Computed values

We ran HSE06 hybrid DFT on Au_Si + H near the Si4O5N2/Si(001) interface (3.4 Å into the Si from interface 1) (remark: one site in one model; shallow levels aren't counted) and found that its most stable defect charge state with the Fermi energy at the top of the silicon valence band is 1 e and its charge state of lowest formation energy at the Si conduction band minimum is -1 e.
When a near-interface Si vacancy in SiO2/Si(111) (8.0 Å into the Si from interface 1, at a site bonded to 4 Si) is calculated with TASK (remark: one site in one model; shallow levels aren't counted), the most stable defect charge state with the Fermi energy at the top of the silicon valence band is 0.00 e and the charge state of lowest formation energy at the Si conduction band minimum is -2 e.
We ran HSE06 hybrid DFT on missing N atom near the interface of a Si2N2O film on Si(001) (0.2 Å into the Si from interface 1) (remark: one site in one model; shallow levels aren't counted; the defect moves or rebonds away from this site) and found that its most stable defect charge state with the Fermi energy at the top of the silicon valence band is 1 e and its charge state of lowest formation energy at the Si conduction band minimum is -1 e.
We ran TASK on H_i near the interfaces of the HfO2/SiO2/Si(001) stack (0.5 Å into the amorphous SiO2 from interface 4, the lower (001) face of Si against SiO2, bonded to 1 O at charge +1, bonded to 1 Si at charge -1) (remark: one site in one model; shallow levels aren't counted; its depth differs with its charge) and found that its most stable defect charge state with the Fermi energy at the top of the silicon valence band is 1 e and its charge state of lowest formation energy at the Si conduction band minimum is -1 e.
When an O vacancy with 2 N in place of 2 O beside it near the interface of Al2O3 on Si(001) (0.2 Å into the amorphous Al2O3 from interface 1, the upper (001) face of Si against Al2O3) is calculated with HSE06 hybrid DFT (remark: one site in one model; shallow levels aren't counted; includes a wider rearrangement of the stack; its rebonding leaves an atom further out short of a bond), the most stable defect charge state with the Fermi energy at the top of the silicon valence band is 2 e and the charge state of lowest formation energy at the Si conduction band minimum is -2 e.
When a V_N–F complex near the Si(001)/Si3N4 interface (0.3 Å into the amorphous Si3N4 from interface 1) is calculated with r2SCAN meta-GGA (remark: one site in one model; shallow levels aren't counted; the defect moves or rebonds away from this site; includes a wider rearrangement of the stack; its depth differs with its charge), the most stable defect charge state with the Fermi energy at the top of the silicon valence band is 2 e and the charge state of lowest formation energy at the Si conduction band minimum is 0.00 e.